Calculated properties

- delta1-LiZnPO4: DFT-r2SCAN strongest IR peak position 1012 cm-1, intensity of the strongest IR band 826 km/mol, total intensity of the IR-active modes 3914 km/mol, highest polar longitudinal optical phonon frequency 1152 cm-1
- monoclinic NaFe3(SO4)2(OH)6 (space group C2, #5): r²SCAN+U and HSE06 strongest IR peak position 3570 cm-1, intensity of the strongest IR band 2412 km/mol, total intensity of the IR-active modes 22474 km/mol, highest polar longitudinal optical phonon frequency 3594 cm-1
- YMn2O5 (space group Pbam): r²SCAN+U and HSE06 strongest IR peak position 447 cm-1, intensity of the strongest IR band 1769 km/mol, total intensity of the IR-active modes 7058 km/mol, highest polar longitudinal optical phonon frequency 738 cm-1
- trigonal EuMg2Sb2 (space group P-3m1, #164): PBEsol+U strongest IR peak position 219 cm-1, intensity of the strongest IR band 806 km/mol, total intensity of the IR-active modes 1410 km/mol, highest polar longitudinal optical phonon frequency 253 cm-1